First-principles data

Compound  Case  Functional  Remark  Result
reaction of the HF2⁻ anion with Al(OH)2(H2O)–NHAl(OH)2(H2O) (model compound for AlN) that cleaves the Al–N linkage in water  explicit solvation by 3 further H2O, 1 mol dm⁻³ etchant, mechanism in which the metal first coordinates the new ligand  LC-ωPBE-D3(BJ)/SMD//B3LYP-D4  this method missed its lab check; the metal has fewer neighbors than in many solids, so may react far more easily than its film; the metal may hold too few waters; ωB97M-V's barriers on metals are below measured ones; forms with a further bridge, which can be much lower, were left out  Gibbs energy barrier at 25 °C (largest rise from the reactants or any minimum reached first) 46.0 kJ/mol; log10 of the Eyring rate per bond in s⁻¹ (25 °C, 1 mol/L of etchant) 4.7
aqueous-phase peroxyacetic acid oxidation of the Ge-H bond in a GeH2(SiH3)-H cluster representing SiGe  +3 explicit H2O, 1 M etchant, 1-step oxidation  ωB97M-V/C-PCM//B3LYP-D4  this method missed its lab check; B3LYP-D4 and ωB97M-V disagree, so the saddle may be misplaced; probably too high, as this functional overestimates saddles with a long O-O bond; ωB97M-V's barriers for Ge and SiGe are far above those from measured etch rates  Gibbs energy barrier at 25 °C (largest rise from the reactants or any minimum reached first) 140.7 kJ/mol; log10 of the Eyring rate per bond in s⁻¹ (25 °C, 1 mol/L of etchant) -11.9
the aqueous cleavage of the Ge-O bond of GeF3-OGe(OH)3 (a cluster model of GeO2) by F⁻  3 further explicit waters, etchant at 1 mol/L, an alternative to the lowest path found, associative path  ωB97M-V/SMD//B3LYP-D4  this method missed its lab check; rough, as a constrained structure stands in for a saddle  Gibbs energy barrier at 25 °C (largest rise from the reactants or any minimum reached first) 36.5 kJ/mol
HF-aided breaking of the Si-Si bond by H2O under aqueous conditions in silicon modeled as the cluster SiH2(SiH3)-SiH3  extra explicit H2O: 3, etchant: 1 mol/L, pathway: direct, no adduct  r2SCAN-D4/SMD//B3LYP-D4  this method missed its lab check  Gibbs energy barrier at 25 °C (largest rise from the reactants or any minimum reached first) 137.7 kJ/mol; log10 of the Eyring rate per bond in s⁻¹ (25 °C, 1 mol/L of etchant) -11.3
aqueous-phase reaction of HF2⁻ with Si(OSiH3)2(OH)-Cl (a cluster representing SiO2 with residual chlorine) that breaks the Si–Cl bond  extra explicit H2O: 3, etchant: 1 mol/L, pathway: direct, no adduct  ωB97M-V/C-PCM//B3LYP-D4  this method missed its lab check  Gibbs energy barrier at 25 °C (largest rise from the reactants or any minimum reached first) 36.1 kJ/mol; log10 of the Eyring rate per bond in s⁻¹ (25 °C, 1 mol/L of etchant) 6.5
OH⁻-induced rupture of the Si–Si bond in the model SiGe cluster SiH2(OH)-Si(SiH3)(GeH3)2 in water  extra explicit H2O: 3, etchant: 1 mol/L, pathway: direct, no adduct  ωB97M-V/SMD//B3LYP-D4  this method missed its lab check  Gibbs energy barrier at 25 °C (largest rise from the reactants or any minimum reached first) 71.0 kJ/mol; log10 of the Eyring rate per bond in s⁻¹ (25 °C, 1 mol/L of etchant) 0.4; log10 of the second-order Eyring rate constant per bond in L mol⁻¹ s⁻¹ (25 °C, dilute limit) 2.5
Ge–Cl bond cleavage in Ge(OH)3-Cl via acid hydrolysis with H3O⁺ in water  explicit solvation by 3 further H2O, 1 mol dm⁻³ etchant, by an associative mechanism  ωB97M-V/SMD//B3LYP-D4  this method missed its lab check; probably too high, as the hydronium must stay beside the bond  Gibbs energy barrier at 25 °C (largest rise from the reactants or any minimum reached first) 77.4 kJ/mol; log10 of the Eyring rate per bond in s⁻¹ (25 °C, 1 mol/L of etchant) -0.8; log10 of the second-order Eyring rate constant per bond in L mol⁻¹ s⁻¹ (25 °C, dilute limit) -0.8
aqueous cleavage of the Si-O bond of Si(OSi(OH)3)(OH)2-OSi(OH)3 (a cluster model of SiO2) by F⁻  explicit solvation by 3 further H2O, 1 mol dm⁻³ etchant, by an associative mechanism  r2SCAN-D4/SMD//B3LYP-D4  this method missed its lab check  Gibbs energy barrier at 25 °C (largest rise from the reactants or any minimum reached first) 56.4 kJ/mol; log10 of the Eyring rate per bond in s⁻¹ (25 °C, 1 mol/L of etchant) 2.9
Si–N bond-breaking reaction between H3PO4 and Si(NHSiH3)2(NH2)-NH2 (silicon nitride in the cluster approximation) under aqueous conditions  explicit solvation by 3 further H2O, 1 mol dm⁻³ etchant, by an associative mechanism  PBE0-D3(BJ)/SMD//B3LYP-D4  this method missed its lab check; ωB97M-V's Si-N barriers are far below those from measured etch rates  Gibbs energy barrier at 25 °C (largest rise from the reactants or any minimum reached first) 27.7 kJ/mol; log10 of the Eyring rate per bond in s⁻¹ (25 °C, 1 mol/L of etchant) 7.9
Ge–O bond cleavage in GeCl(OH)2-OGeH3 (a cluster model of GeO2) by HCl in aqueous solution  3 additional explicit water molecules, 1 M preassociated etchant, associative pathway  r2SCAN-D4/SMD//B3LYP-D4  this method missed its lab check  Gibbs energy barrier at 25 °C (largest rise from the reactants or any minimum reached first) 35.6 kJ/mol; log10 of the Eyring rate per bond in s⁻¹ (25 °C, 1 mol/L of preassociated etchant) 6.5
aqueous cleavage of the Si-Si bond of SiF-Si at a corner of a ten-atom cage cut from silicon and capped with H, as on a (111) face (a cluster model of silicon) by HF  explicit solvation by 3 further H2O, 1 mol dm⁻³ etchant, by an associative mechanism  ωB97M-V/C-PCM//B3LYP-D4  this method missed its lab check; a lower path may exist  Gibbs energy barrier at 25 °C (largest rise from the reactants or any minimum reached first) 117.3 kJ/mol; log10 of the Eyring rate per bond in s⁻¹ (25 °C, 1 mol/L of etchant) -7.8
Si(SiH3)(OH)2-SiH3 + HF + AcOH (aqueous Si–Si cleavage, Si cluster model)  3 additional explicit water molecules, 1 M preassociated etchant, associative pathway  ωB97M-V/C-PCM//B3LYP-D4  this method missed its lab check  Gibbs energy barrier at 25 °C (largest rise from the reactants or any minimum reached first) 80.4 kJ/mol; log10 of the Eyring rate per bond in s⁻¹ (25 °C, 1 mol/L of preassociated etchant) -1.3